Calculated properties

| Crystal | Case | Functional | Remark | Initial-state Zn 1s binding-energy shift (relative to its element's mean in the defect-free film) [eV] | Initial-state Zn 1s binding-energy shift (relative to the same atom without the defect) [eV] |
|---|---|---|---|---|---|
| amorphous In-Ga-Zn-O (In:Ga:Zn = 1:3:2) | Zn atom (bonded to 5 O; to 4 O without the defect; 3.33 Å from the defect) at an O vacancy (charge 0; the missing O was bonded to 3 Ga; nearest metals Ga at 1.4 Å, Ga at 1.6 Å, Ga at 3.3 Å, Zn at 3.3 Å and Zn at 3.3 Å) | r2SCAN meta-GGA | not checked against measurements; a learned potential made the glass; with the core hole its sign may differ | 0.07 | 0.13 |
| a-InGaZnO4 obtained at a quenching rate of 3 K ps⁻¹ | Zn atom (bonded to 3 O and 1 H; to 4 O without the defect; 1.71 Å from the defect) at an O vacancy holding two H (charge 0; as two H on metals; the missing O was bonded to 1 In, 1 Ga and 2 Zn; nearest metals Ga at 1.9 Å, Zn at 2.2 Å, In at 2.4 Å, Zn at 2.5 Å and Ga at 3.5 Å) | r2SCAN meta-GGA | not checked against measurements; a learned potential made the glass; with the core hole its sign may differ | 0.41 | 0.43 |
| amorphous In-Ga-Zn oxide (In:Ga:Zn = 2:1:2) | Zn atom (with a share of the trapped electrons; neighbours O at 2.01, 2.14 and 2.16 Å; nearest metal In at 2.66 Å; 2.72 Å from the defect) at interstitial H (charge -1; as a hydroxyl; nearest metals Zn at 2.5 Å, In at 2.6 Å, Ga at 2.6 Å, Zn at 2.6 Å and Zn at 2.7 Å) | r2SCAN meta-GGA | not checked against measurements; a learned potential made the glass; it may ionize in a larger cell; metals trap two of the electrons, and in HSE06 such forms are almost never as stable as charge +1; without the cell's charged background, about 0.2 eV higher per unit of positive charge; with the core hole its sign may differ | 0.94 | 1.06 |
| amorphous In-Zn oxide (In:Zn = 1:1) | Zn atom (bonded to 4 O; 3.50 Å from the defect) at interstitial H (charge -1; as a hydroxyl; nearest metals Zn at 2.7 Å, In at 2.7 Å, In at 2.8 Å, Zn at 2.8 Å and In at 3.0 Å) | r2SCAN meta-GGA | not checked against measurements; a learned potential made the glass; it may ionize in a larger cell; metals trap two of the electrons, and in HSE06 such forms are almost never as stable as charge +1; includes a lasting rearrangement of the glass; without the cell's charged background, about 0.2 eV higher per unit of positive charge; with the core hole its sign may differ | 0.31 | 0.27 |
| amorphous In-Ga-Zn-O (In:Ga:Zn = 1:1:4) | Zn atom (bonded to 4 O; 3.87 Å from the defect) (the lower in shift of 2 such) at an O vacancy holding two H (charge 0; as two H on metals; the missing O was bonded to 1 Ga and 2 Zn; nearest metals Zn at 1.8 Å, Zn at 1.9 Å, Ga at 2.4 Å, Zn at 3.3 Å and Ga at 3.3 Å) | r2SCAN meta-GGA | not checked against measurements; a learned potential made the glass; with the core hole its sign may differ | -0.41 | 0.00 |
| amorphous In-Ga-Zn-O (In:Ga:Zn = 2:1:1) | Zn atom (bonded to 4 O; to 5 O without the defect; 2.21 Å from the defect) at an O vacancy holding two H (charge 0; as two H on metals; the missing O was bonded to 1 In, 1 Ga and 2 Zn; nearest metals In at 1.9 Å, Ga at 2.0 Å, Zn at 2.1 Å, Zn at 2.2 Å and Zn at 3.6 Å) | r2SCAN meta-GGA | not checked against measurements; a learned potential made the glass; with the core hole its sign may differ | 0.23 | 0.52 |
| amorphous In-Ga-Zn-O (In:Ga:Zn = 3:1:2) | Zn atom (bonded to 4 O; to 5 O without the defect; 2.63 Å from the defect) at an O vacancy (charge +2; the missing O was bonded to 1 In, 1 Ga and 2 Zn; nearest metals Zn at 2.6 Å, Zn at 2.9 Å, Ga at 3.1 Å, In at 3.1 Å and In at 3.4 Å) | r2SCAN meta-GGA | not checked against measurements; a learned potential made the glass; includes a lasting rearrangement of the glass; without the cell's charged background, about 0.2 eV higher per unit of positive charge; with the core hole its sign may differ | -0.15 | -0.02 |
| amorphous In-Ga-Zn-O (In:Ga:Zn = 4:2:3) | Zn atom (bonded to 6 O; to 5 O without the defect; 3.64 Å from the defect) at an O vacancy (charge +2; the missing O was bonded to 2 In, 1 Ga and 1 Zn; nearest metals Ga at 2.0 Å, In at 2.1 Å, In at 2.5 Å, Zn at 2.6 Å and Zn at 3.2 Å) | r2SCAN meta-GGA | not checked against measurements; a learned potential made the glass; without the cell's charged background, about 0.2 eV higher per unit of positive charge; with the core hole its sign may differ | -0.39 | -0.12 |